First-principles data

Formula & Space group & System & Theory & Remark & Result \\
\hline
Mn$_{3}$WO$_{6}$ & R3 & neutral Mn-site vacancy (V$_{Mn}$) (site 1 of 3), 40-site supercell & DFT (PBEsol) & - & theoretical widest gap near the Fermi level 0.219 eV; theoretical gap between filled and empty levels 0.219 eV \\
MoNi$_{2}$(10$\bar{1}$0) surface & P6/mmm & film thickness 10.5 Å & HSE06 hybrid DFT & - & density of states within about 0.2 eV of the Fermi level 0.832 states/eV per atom \\
SrRuPF(101) surface & P4/nmm & film thickness 14.5 Å & DFT-LDA & - & density of states within about 0.2 eV of the Fermi level 0.280 states/eV per atom \\
Ag$_{7}$CuAu & Cm & - & r²SCAN+SOC & - & theoretical band gap 0.00 eV \\
Mg$_{4}$Ag$_{5}$Sn(110) surface & P4/mmm & film thickness 7.2 Å & r2SCAN meta-GGA & - & work function 4.06 eV \\
Ti$_{2}$WB$_{2}$(100) surface & P4/mbm & film thickness 6.0 Å & DFT-LDA & - & work function 4.08 eV \\
CdZn$_{3}$S$_{4}$(11$\bar{2}$0) surface & R3m & film thickness 7.7 Å & r2SCAN meta-GGA & - & electron affinity 3.64 eV \\
Sr$_{2}$SbSnAs & P$\bar{1}$ & substitutional Si impurity at the As site (Si$_{As}$), 1/6 substitution & r2SCAN meta-GGA & - & net spin moment of the cell 1 μB; largest spin moment on one atom 0.208 μB \\
Fr$_{3}$CuAg$_{2}$Sb$_{2}$ & C2/m & - & DFT (PBEsol) & doubtful: the cell and its end members may not have kept one structure & energy of mixing from Fr3Ag3Sb2 and Fr3Cu3Sb2 in the R-3m structure -0.195 meV/atom \\
RhPCl$_{2}$ & P3m1 & - & r²SCAN+rVV10 & - & hole mass (harmonic mean over directions) 1.325 m_e \\
Ba$_{2}$Bi$_{2}$Se$_{5}$ & P$\bar{3}$m1 & substitutional Te impurity at the Se site (Te$_{Se}$) (next to 3 Bi), 1/20 substitution & DD-RSH-CAM & - & theoretical widest gap near the Fermi level 1.052 eV; theoretical gap between filled and empty levels 1.052 eV \\
WTi$_{2}$VC$_{4}$ & R$\bar{3}$m & - & r²SCAN-L & - & density of states within about 0.4 eV of the Fermi level 0.380 states/eV per atom \\